DFT results

Ta4Co7RuAl4 in P-43m, no. 215 | HSE06 (remark: doubtful: it includes the strain energy of another functional's geometry) | mixing energy relative to TaCo2Al and TaRu2Al in the Fm-3m structure: 25.52 meV/atom
IrRhZnSi in F-43m, no. 216, (1 1 0) face, 8.4 Å thick layer | LDA | electron work function: 5.0 eV
Nb2ZnAl3 in P63/mmc, no. 194, (10-10) face, 8.9 Å thick layer | r²SCAN | electron work function: 4.2 eV
ordered Ta0.875Nb0.125N in C2, no. 5, P substitutional on N (P_N) (site 4 of 4), 1 out of 24 | revPBE0+SOC (remark: doubtful) | calculated largest spacing between adjacent energy levels near the Fermi level: 0.361 eV | calculated E_LUMO − E_HOMO: 0.361 eV
Nb14AlB13 in C2, no. 5 | N12 | DOS near EF (about ±0.4 eV): 0.263 states/eV per atom
La3CrAl3Ge2 in P-62m, no. 189 | PBEsol | DOS near EF (about ±0.2 eV): 0.389 states/eV per atom | degree of spin polarisation around EF: -8.77 % | arithmetic mean of the Voigt and Reuss shear moduli: 53.63 GPa | E_VRH: 130.1 GPa | single-crystal elastic constant C11: 119.7 GPa | single-crystal elastic constant C12: 35.75 GPa
In6P2As3Sb in P3m1, no. 156 | r²SCAN-L | DOS near EF (about ±0.4 eV): 0.471 states/eV per atom
LaCo2B2 in I4/mmm, no. 139, neutral missing La atom (v_La), 25-atom supercell | r²SCAN | average outward movement of the atoms coordinating the defect site: -0.016 Å | maximum host-atom displacement Δr_max: 0.245 Å
Ti3IrRh2 in P4/mmm, Hf substituting for Ti (next to 4 Ir, 4 Rh and 4 Ti), 1 in 12 | PBEsol | ΔE_sub: 0.0 eV
VMo2CrN4 in P3m1, no. 156, Ta substitutional on vanadium (Ta_V), 1 out of 4 | r²SCAN (remark: doubtful: it includes the strain energy of another functional's geometry) | ΔE_sub: -0.2 eV
CaPb2Te3 in Immm, no. 71 | vdW-DF3-opt1 | hole conductivity effective mass (directional harmonic mean): 0.168 mₑ
rock-salt YSb in Fm-3m, (001) surface, 18.4 Å film | HSE06 | calculated band-gap energy: 0.0 eV
Sr2Ca6IrPd in Fm-3m, no. 225, neutral Sr antisite on the Ca site (Sr_Ca), relative to the pure elements, supercell of 40 atoms | PBEsol | ΔEf: 0.2 eV
TiWCoPt in Pmmm, no. 47, neutral missing Co atom (v_Co), 32-atom supercell | r²SCAN | average outward movement of the atoms coordinating the defect site: 0.012 Å | maximum host-atom displacement Δr_max: 0.107 Å
Mg5Zn2In in Fmmm, neutral Zn-on-In antisite, 32-atom cell, from the pure elements | PBEsol | ΔEf: 0.1 eV
LaPtGe3 in P2/m, (100) surface, 4.2 Å film | rev-vdW-DF2 (remark: doubtful: it includes the strain energy of another functional's geometry) | surface energy σ: 1.1 J/m²